With PBEsol, we obtain for antiperovskite Fe3CuN a bulk modulus B of 201 GPa.
With PBEsol, we obtain for MgCo2Ge [#123] a bulk modulus B of 162 GPa.
Calculations on Rb2MnI6 [#225] with PBEsol yield a bulk modulus B of 13 GPa.
Calculations on Hf3C2N [#164] with PBEsol yield a bulk modulus B of 259 GPa.
Calculations on ordered Cs0.5K0.5NaTe [#119] with MACE-MPA-0 (machine-learned potential) yield a bulk modulus B of 16 GPa.
Calculations on Ag2CdGeS2Se2 [#42] with SevenNet-0 (machine-learned potential) yield a bulk modulus B of 46 GPa.
Calculations on BaAuZn2Pb [#107] with r2SCAN yield a bulk modulus B of 54 GPa.
With HSE06, we obtain for Al5PtPd2 [#139] (lattice parameters set to Al5PtNi2 values) a bulk modulus B of 228 GPa.
With SevenNet-l3i5 (machine-learned potential), we obtain for Sc6Ru3Pd2 [Immm] a bulk modulus B of 105 GPa.
With PET-OMat-S (machine-learned potential), we obtain for Sc4RhCu2Ga [R-3m] a bulk modulus B of 94 GPa.
With PBEsol, we obtain for SrCaNI [#166] a bulk modulus B of 51 GPa.
Calculations on Ta2TiVC3 [#8] with PET-OMat-S (machine-learned potential) yield a bulk modulus B of 223 GPa.
Calculations on CrPt2Cd [P4/mmm] (on the lattice of CrPt2Ag) with SevenNet-l3i5 (machine-learned potential) yield a bulk modulus B of 253 GPa.
With PBEsol, we obtain for Ti5Ru3 [P4/mmm] a bulk modulus B of 192 GPa.
With PET-OMAD-S (machine-learned potential), we obtain for Pb2Ge3HgTe6 [C2/m] a bulk modulus B of 48 GPa.
Calculations on Ti4AlC2Se [P-6m2] with PET-MAD-S 1.6 (machine-learned potential) yield a bulk modulus B of 138 GPa.
Calculations on MnAl6Ge2 [#189] with r2SCAN yield a bulk modulus B of 95 GPa.
With r2SCAN, we obtain for V3IrN [#221] a bulk modulus B of 284 GPa.
With PET-MAD-S 1.6+D3(BJ) (machine-learned potential), we obtain for LuSbO4 [#141] (lattice parameters set to LuVO4 values) a bulk modulus B of 218 GPa.
With PBEsol, we obtain for ScPd6Te [#123] a bulk modulus B of 166 GPa.
With HSE06, we obtain for PtNi2CuRu4 [#99] a bulk modulus B of 272 GPa.
With r2SCAN, we obtain for MnFeIn [#62] a bulk modulus B of 99 GPa.
With PBEsol, we obtain for InTlBr6 [#148] a bulk modulus B of 22 GPa.
With r2SCAN, we obtain for Ag4SnSb [#99] a bulk modulus B of 78 GPa.